## α-cristobalite SiO2(101) with 4.9 Q³ silanols/nm², C atom (in C12H15HfS; bonded to 3 H and C; one of 2 alike) of the adsorbed product of the step O-Hf(MeCp)2(OMe)* + H2S → O-Hf(MeCp)2(SH)* + MeOH (earlier: Hf(MeCp)2Me(OMe) binds at O-H and loses Me as CH4), coverage 0.61 per nm²
PBEsol ΔSCF on r2SCAN+rVV10 geometries results
remark: its lab check passed, but had no case like this; the product may have lower forms
core-level C 1s binding energy (from the vacuum level of the adsorbate-free surface, calibrated to one measured line): 290.27 eV